{"formula": "bare TiN(100) versus amorphous SiO2 with 4.1 OH per nm²", "case": "initial uptake of tricarbonyl(trimethylenemethane)ruthenium after the inhibitor butanethiol (100 Pa; a layer with a one-molecule gap in each cell wherever it stays), precursor at 10 Pa", "xc": "transition-state theory on optB88-vdW//r2SCAN+rVV10 (no better than guessing on published processes)", "remark": "r2SCAN+rVV10 missed its lab check on sticking probabilities; first steps on ideal surfaces, not a film's selectivity; one patch of a glass that a learned potential made; the limits are for a further step that takes 1 s or no time; the reference surface relaxed to a lower form; the slab has a lower form; this approach missed its lab check on selectivity; uptake on TiN(100) is rough", "lower limit of the base-10 logarithm of the rate of uptake on TiN(100) relative to that on SiO2 at 250 °C": -22.6, "lower limit of the base-10 logarithm of the rate of uptake on TiN(100) relative to that on SiO2 at 350 °C": -19.0, "upper limit of the base-10 logarithm of the uptake rate on TiN(100) relative to SiO2 at 250 °C": -20.3, "upper limit of the base-10 logarithm of the uptake rate on TiN(100) relative to SiO2 at 350 °C": -15.1}